Calculated properties

Calculations on Ge3N4 in P63/m (isostructural with β-Si3N4, [10-10] tensile strain under uniaxial stress conditions) with r²SCAN yield a lateral strain ε_lat parallel to [0001] at 15% axial extension of -1.0 %, a lateral strain ε_lat parallel to [0001] at 17.5% axial extension of -1.0 %, a lateral strain ε_lat parallel to [0001] at 20% axial extension of -1.0 % and a lateral strain ε_lat parallel to [0001] at 22.5% axial extension of -1.1 %.
With r²SCAN, we obtain for SiC in F-43m (under a constant hydrostatic pressure of 8 GPa, in tension along [100], other stresses relaxed, stress and strain counted from the hydrostatic state) an ε_trans (⊥ load, ⊥ [010]) at ε_axial = +1% of -0.3 %, an ε_trans (⊥ load, ⊥ [010]) at ε_axial = +2.5% of -0.6 %, an ε_trans (⊥ load, ⊥ [010]) at ε_axial = +5% of -1.2 %, an ε_trans (⊥ load, ⊥ [010]) at ε_axial = +7.5% of -1.6 %, an ε_trans (⊥ load, ⊥ [010]) at ε_axial = +10% of -2.0 % and an ε_trans (⊥ load, ⊥ [010]) at ε_axial = +12.5% of -2.3 %.